Calculated properties

According to HSE12s, SnZnNiCo (space group I-4m2) (at the lattice parameters of CoNiZnGe) has a DOS within ~0.2 eV of E$_F$ of 0.181 states/eV per atom, a spin polarization around the Fermi energy of -1.38 % and a highest spin magnetic moment among all atomic sites of 1.733 Bohr magnetons.

At the DFT-r2SCAN level, IrW$_3$ (space group Pm-3n) shows a DOS within ~0.2 eV of E$_F$ of 0.875 states/eV per atom.

At the DFT-r2SCAN level, FrK4Br5 (space group Immm) (remark: without LO-TO splitting) shows a highest-frequency Γ mode without LO–TO splitting of 140 1/cm.

According to AM05, CoVSi (space group P-62m) has a formation enthalpy of -0.63 eV/atom.

According to DSH, zinc-blende BeSe (space group F-43m) ([001]–[110] shear strain: +2.25%) has a computed smallest direct gap of 5.732 eV. In the lab, unstrained BeSe (zincblende, F-43m) shows a smallest direct gap of 5.5 eV (direct gap at zone centre).

At the DFT-HSE06 level, Ta2CB (space group P-6m2) shows a computed band gap of 0.00 eV.

According to DFT (LDA), InLaCN$_2$O$_2$ (space group P3m1) has an average volume per atom of 14.2 Å3/atom.

At the DFT-PBEsol level, CsKAgSb (space group P21/m) (-2.4% biaxial strain in the (001) plane) (remark: without LO-TO splitting) shows a highest-frequency Γ mode without LO–TO splitting of 198 1/cm.